Computed values

1. YMgAu (space group #189): r²SCAN shear modulus of elasticity 25 GPa, elastic modulus (E) 68 GPa
2. CdInF5 (space group #15): r²SCAN shear modulus of elasticity 22 GPa, elastic modulus (E) 60 GPa
3. η-Hf3N2: r²SCAN shear modulus of elasticity 151 GPa, elastic modulus (E) 370 GPa
4. CaMgPb (space group #62): r2SCAN+rVV10 shear modulus of elasticity 32 GPa, elastic modulus (E) 77 GPa
5. Rb4CaBr6 (space group R-3c): r²SCAN shear modulus of elasticity 8 GPa, elastic modulus (E) 20 GPa
6. LaNi4Si (space group #65): r²SCAN shear modulus of elasticity 58 GPa, elastic modulus (E) 154 GPa
7. U3Ge (space group Pm-3m): r²SCAN shear modulus of elasticity 73 GPa, elastic modulus (E) 185 GPa
8. PbInO2 (space group #166): r²SCAN shear modulus of elasticity 38 GPa, elastic modulus (E) 103 GPa
9. Ca3Zn2Ga (space group #15): r²SCAN shear modulus of elasticity 19 GPa, elastic modulus (E) 48 GPa
10. ThCu2P2 (space group P-3m1): r²SCAN shear modulus of elasticity 43 GPa, elastic modulus (E) 114 GPa
11. NaTbO2 (space group #141): r²SCAN shear modulus of elasticity 62 GPa, elastic modulus (E) 156 GPa
12. RuSn (space group Pm-3m): r²SCAN shear modulus of elasticity 70 GPa, elastic modulus (E) 186 GPa
13. Nb7W (space group #139): r²SCAN shear modulus of elasticity 29 GPa, elastic modulus (E) 83 GPa
14. CsAu4Bi12 (space group #204): r2SCAN+rVV10 shear modulus of elasticity 16 GPa, elastic modulus (E) 43 GPa
15. rock-salt MgS (space group Fm-3m): r2SCAN+rVV10 shear modulus of elasticity 59 GPa, elastic modulus (E) 143 GPa
16. NiCoCr4S8 (space group #216): r²SCAN shear modulus of elasticity 41 GPa, elastic modulus (E) 106 GPa
17. G-phase Zr6Ni7Al16: r²SCAN shear modulus of elasticity 101 GPa, elastic modulus (E) 244 GPa
18. ZnGaSnSb3 (space group Imm2): r2SCAN+rVV10 shear modulus of elasticity 28 GPa, elastic modulus (E) 72 GPa
19. Bi5O2S5 (space group C2/m): r²SCAN shear modulus of elasticity 17 GPa, elastic modulus (E) 46 GPa
20. Y6CoBi2 (space group #44): r2SCAN+rVV10 shear modulus of elasticity 35 GPa, elastic modulus (E) 87 GPa
21. Sr3MgV12O32 (space group #12): r2SCAN+U shear modulus of elasticity 37 GPa, elastic modulus (E) 93 GPa
22. MnIrO4 (space group #109): r2SCAN+rVV10 shear modulus of elasticity 108 GPa, elastic modulus (E) 286 GPa
23. Y6In2N (space group #225): r²SCAN shear modulus of elasticity 42 GPa, elastic modulus (E) 104 GPa
24. Au7ZnAl2 (space group I4/mmm): r²SCAN shear modulus of elasticity 22 GPa, elastic modulus (E) 61 GPa
25. PbTcO3 (space group Fd-3m): r²SCAN shear modulus of elasticity 77 GPa, elastic modulus (E) 199 GPa
26. SrLa2WO7 (space group #14): r2SCAN+rVV10 shear modulus of elasticity 56 GPa, elastic modulus (E) 144 GPa
27. GdMg2Cu (space group #63): r²SCAN shear modulus of elasticity 27 GPa, elastic modulus (E) 70 GPa
28. Bi7Ga16WS32 (space group #79): r²SCAN shear modulus of elasticity 21 GPa, elastic modulus (E) 49 GPa
29. TiVAl2 (space group P4/mmm): r²SCAN shear modulus of elasticity 67 GPa, elastic modulus (E) 169 GPa
30. NiPdGe2 (space group #11): r²SCAN shear modulus of elasticity 56 GPa, elastic modulus (E) 149 GPa
31. ScMoGe (space group #139): r²SCAN shear modulus of elasticity 44 GPa, elastic modulus (E) 118 GPa
32. sodium aluminium sulfate (NaAl(SO4)2) (space group #12): r2SCAN+rVV10 shear modulus of elasticity 43 GPa, elastic modulus (E) 104 GPa